Computed values

optB86b-vdW gives KGaS2 (potassium gallium disulfide) (C2/c) (without spin polarization) an atomic volume of 26.1 Å³/atom.

PBE gives PaCoB4 (Cmmm) an atomic volume of 9.8 Å³/atom.

r2SCAN predicts that La6Ni4RuAl3Sn (P-6m2) has an atomic volume of 22.7 Å³/atom.

PBE predicts that MoSiB (Cmcm) has an atomic volume of 11.1 Å³/atom.

r2SCAN gives ScMo6S8 (P-1) an atomic volume of 19.3 Å³/atom.

r²SCAN+rVV10 gives HgZnSeS (P3m1) an atomic volume of 23.9 Å³/atom.

r²SCAN+rVV10 gives CrMn (Pm-3m) an atomic volume of 13.8 Å³/atom.

r²SCAN+rVV10 gives SrSnS2 (P21/m) an atomic volume of 26.2 Å³/atom.

r2SCAN gives Ti3N2S (P4/nmm) an atomic volume of 11.8 Å³/atom.

r²SCAN+rVV10 gives La2RhIr (Fm-3m) (without spin polarization) an atomic volume of 22.6 Å³/atom.

r2SCAN gives cubic Laves phase SrPt2 an atomic volume of 19.9 Å³/atom.

r2SCAN predicts that CoRh3Ir2P3 (Pmmm) has an atomic volume of 13.6 Å³/atom.

r2SCAN gives AcInSi (Imma) an atomic volume of 27.7 Å³/atom.

r2SCAN gives LuCo2Si2 (I4/mmm) an atomic volume of 13.9 Å³/atom.

r2SCAN predicts that LiGe2N3 (Cmc21) has an atomic volume of 11.0 Å³/atom.

r²SCAN+rVV10 gives Rb2CuRhCl6 (P-3m1) an atomic volume of 24.1 Å³/atom.